Simulation summary

crystal, space group, case, method, result
Sb₂Se₂Te, R3̄m, -1% [0001] uniaxial strain, r²SCAN+D3(BJ), ΔE vs. the undeformed cell 0.277 meV per atom; applied uniaxial stress (σ > 0 for tension) -0.311 GPa
C₁₀H₁₄O₄Pt, P1̄, (001) plane strained biaxially by -1.6%, r²SCAN+D3(BJ), ΔE vs. the undeformed cell 0.413 meV per atom; mean in-plane normal stress in the tension-positive convention -0.509 GPa
36H-SiC, P3m1, "ε = +4.5% along [0001], all other strain components zero", r²SCAN, ΔE vs. the undeformed cell 34.81 meV per atom; applied uniaxial stress (σ > 0 for tension) 22.98 GPa
zincite (ZnO), -, "+2.4% (101̄0) biaxial strain, out-of-plane dimension fixed", Tersoff (force field), ΔE vs. the undeformed cell 13.23 meV per atom; mean in-plane normal stress in the tension-positive convention 7.161 GPa
FeRhCaAsP, Imm2, "+2.25% shear, axes [010] and [001]", PET-OMat-S (machine-learned potential), ΔE vs. the undeformed cell 1.080 meV per atom; shear stress component 0.918 GPa
L10 NiPt, P4/mmm, -1.2% biaxial strain in the (100) plane, EAM (force field), ΔE vs. the undeformed cell 2.956 meV per atom; mean in-plane normal stress in the tension-positive convention -3.116 GPa
YIr₂In intermetallic, P6₃/mmc, "ε = +4.5% along [11̄00], all other strain components zero", GGA-PBEsol, ΔE vs. the undeformed cell 22.45 meV per atom; applied uniaxial stress (σ > 0 for tension) 8.041 GPa
In₄NP₂As, Pm, (100) plane strained biaxially by -2%, SG4, ΔE vs. the undeformed cell 8.694 meV per atom; mean in-plane normal stress in the tension-positive convention -3.019 GPa
lanthanum gallium nitride (LaGaN₂), P3₁21, -3.6% [0001] uniaxial strain, r²SCAN, ΔE vs. the undeformed cell 11.47 meV per atom; applied uniaxial stress (σ > 0 for tension) -6.692 GPa
magnesium niobium oxide (Mg₃Nb₆O₁₁), P3̄m1, (0001) plane strained biaxially by -0.75%, MACE-MPA-0 (machine-learned potential), ΔE vs. the undeformed cell 1.149 meV per atom; mean in-plane normal stress in the tension-positive convention -2.043 GPa
Nb₄W₂Mo₃ intermetallic, P3̄m1, (0001) plane strained biaxially by +0.5%, GGA-PBEsol, ΔE vs. the undeformed cell 0.645 meV per atom; mean in-plane normal stress in the tension-positive convention 1.581 GPa
barium copper titanium hydride (BaCuTiH₆), F4̄3m, +1% [111] uniaxial strain, PET-OMat-S (machine-learned potential), ΔE vs. the undeformed cell 0.334 meV per atom; applied uniaxial stress (σ > 0 for tension) 0.818 GPa
A15 V3Ir, Pm-3n, +1.2% biaxial strain in the (110) plane, r²SCAN, ΔE vs. the undeformed cell 5.268 meV per atom; mean in-plane normal stress in the tension-positive convention 5.304 GPa
orthorhombic AgCNS, Pnnm, (001) plane strained biaxially by +3%, PET-OMat-S (machine-learned potential), ΔE vs. the undeformed cell 2.894 meV per atom; mean in-plane normal stress in the tension-positive convention 0.783 GPa
yttrium bismuth oxide (YBiO₄), I4₁/amd, (001) plane strained biaxially by -1.6%, PET-OMat-S (machine-learned potential), ΔE vs. the undeformed cell 4.524 meV per atom; mean in-plane normal stress in the tension-positive convention -2.858 GPa
β-MoB, Cmcm, "+1% (100) biaxial strain, out-of-plane dimension fixed", PET-MAD-S 1.6 (machine-learned potential), ΔE vs. the undeformed cell 3.771 meV per atom; mean in-plane normal stress in the tension-positive convention 5.770 GPa
YTa7O19, P-6c2, +1.5% biaxial strain in the (0001) plane, r²SCAN, ΔE vs. the undeformed cell 7.559 meV per atom; mean in-plane normal stress in the tension-positive convention 6.262 GPa
rhombohedral graphite (C), -, +1.2% [11̄00] uniaxial strain, LDA, ΔE vs. the undeformed cell 3.968 meV per atom; applied uniaxial stress (σ > 0 for tension) 12.37 GPa
Sb₃S₃O₂, I4/mmm, "-4.5% (001) biaxial strain, out-of-plane dimension fixed", r²SCAN+D3(BJ), ΔE vs. the undeformed cell 66.87 meV per atom; mean in-plane normal stress in the tension-positive convention -14.03 GPa
Zr₂La₂O₇ pyrochlore, -, "+2.4% (111) biaxial strain, out-of-plane dimension fixed", PET-OMat-S (machine-learned potential), ΔE vs. the undeformed cell 17.79 meV per atom; mean in-plane normal stress in the tension-positive convention 7.736 GPa
FeRuPt₄Ni₄ intermetallic, P4mm, "+1.5% (110) biaxial strain, out-of-plane dimension fixed", MACE-MPA-0 (machine-learned potential), ΔE vs. the undeformed cell 8.716 meV per atom; mean in-plane normal stress in the tension-positive convention 6.701 GPa
Al₆Ga₂N₄Sb₃As, Cm, "ε = +4.5% along [010], all other strain components zero", PET-OMAD-S (machine-learned potential), ΔE vs. the undeformed cell 14.88 meV per atom; applied uniaxial stress (σ > 0 for tension) 5.353 GPa
Ru₂AgCu₅ intermetallic, P3m1, "ε = +3% along [0001], all other strain components zero", PET-OMat-S (machine-learned potential), ΔE vs. the undeformed cell 8.615 meV per atom; applied uniaxial stress (σ > 0 for tension) 6.699 GPa
C16H24Cl2N2O4, P-1, +1% biaxial strain in the (001) plane, rVV10, ΔE vs. the undeformed cell 0.125 meV per atom; mean in-plane normal stress in the tension-positive convention 0.197 GPa
WMg₄Te₃O₁₆, C2, (001) plane strained biaxially by -1%, PET-OMAD-S+D3(BJ) (machine-learned potential), ΔE vs. the undeformed cell 1.800 meV per atom; mean in-plane normal stress in the tension-positive convention -2.675 GPa
RbYIn2Br6, R3, +1.6% biaxial strain in the (10-10) plane, GGA-PBEsol, ΔE vs. the undeformed cell 0.390 meV per atom; mean in-plane normal stress in the tension-positive convention 0.114 GPa
Bi₂Si₃O₉, P6₃/m, -2.4% [11̄00] uniaxial strain, PET-OMAD-S (machine-learned potential), ΔE vs. the undeformed cell 2.886 meV per atom; applied uniaxial stress (σ > 0 for tension) -2.784 GPa
magnesium lead tin selenide (MgPbSn₂Se₄), P2/m, "+5.4% shear, axes [100] and [010]", HSE06, ΔE vs. the undeformed cell 7.937 meV per atom; shear stress component 1.554 GPa
dreyerite (VBiO₄), -, "ε = +2.25% along [001], all other strain components zero", PET-OMAD-S+D3(BJ) (machine-learned potential), ΔE vs. the undeformed cell 5.759 meV per atom; applied uniaxial stress (σ > 0 for tension) 5.658 GPa
Sn₅S₂Se₂Te, R3m, "+1.6% (101̄0) biaxial strain, out-of-plane dimension fixed", GAM, ΔE vs. the undeformed cell 2.004 meV per atom; mean in-plane normal stress in the tension-positive convention 0.652 GPa
AlGa₃P₂As₂, Fmm2, (100) plane strained biaxially by +0.5%, MS2, ΔE vs. the undeformed cell 0.596 meV per atom; mean in-plane normal stress in the tension-positive convention 0.875 GPa
Mg₃BN₃, P4/mmm, +0.5% [001] uniaxial strain, r²SCAN, ΔE vs. the undeformed cell 0.194 meV per atom; applied uniaxial stress (σ > 0 for tension) 1.337 GPa